Formula; Symmetry; Case; Theory; Remark; Result; experiment
AlO₆ScY₂; No. 148; -; DFT-PBEsol; -; "wavenumber of the lowest-lying optical phonon at the Brillouin zone centre (negative if imaginary) 119.6 cm⁻¹; ⟨ε∞⟩ 4.508; direction-averaged n(0) 2.123; birefringence (ne − no) -0.130"; -
cinnabar-type HgSe; P3221; +2.25% biaxial strain in the (0001) plane, other dimensions held; GW (G0W0 from PBE); -; computed bandgap energy 1.3 eV; unstrained HgSe (F-43m): band gap 0.0 eV (zero-gap material)
AgAlOSe; Pmm2; at 2 GPa; revPBE+D3(BJ); doubtful; near-Fermi-level density of states (DOS, window half-width ≈ 0.2 eV) 0.317 states/eV per atom; -
CdGe₂O₄Zn; No. 99; P = 3 GPa; rev-vdW-DF2; -; cell volume per atom 13 Å³/atom; -